Calculated properties

4H-SiC (P6<sub>3</sub>mc, No. 186), vanadium incorporated on the Si sublattice, quasi-cubic Si site, spin moment 1 μB in charge state 0 and 2 μB in charge state -1
functional: HISS + one-dimensional multiphonon theory with HSE06 coupling
remark: other routes probably dominate; such values missed their lab check badly, and real capture can be far faster
direct multiphonon capture cross-section at 300 K (electron capture at charge 0): 3.9e-22 cm²
direct multiphonon capture cross-section at 300 K (hole capture at charge -1): 5.3e-22 cm²

monoclinic HfO<sub>2</sub> (P2<sub>1</sub>/c, No. 14), C in an interstitial position, spin-polarized, total moment 1 μB at charge state -3 and 0 μB at charge state -4, not the lowest-energy structure but a metastable one at charge state -4
functional: r2SCAN + one-dimensional multiphonon theory with HSE06 coupling
remark: one charge is never the lowest (negative U); the same atoms are lower as another defect; the repulsion is overstated; such values missed their lab check badly, and real capture can be far faster
direct multiphonon capture cross-section at 300 K (electron capture at charge -3): 9.7e-21 cm²

wurtzite GaN (P63mc), Li on Ga's site, net spin 1 μB at charge -1 and 0 μB at charge -2
functional: r2SCAN + one-dimensional multiphonon theory with HSE06 coupling
remark: such values missed their lab check badly, and real capture can be far faster
direct multiphonon capture cross-section at 300 K (electron capture at charge -1): 1.9e-22 cm²

beta-Si3N4 (P63/m), Sc on Si's site, net spin 1 μB at charge 0 and 0 μB at charge -1
functional: r2SCAN + one-dimensional multiphonon theory with HSE06 coupling
remark: from an extrapolated curve; near or past the s-wave limit, so it only shows fast capture; such values missed their lab check badly, and real capture can be far faster
direct multiphonon capture cross-section at 300 K (hole capture at charge -1): 3.6e-14 cm²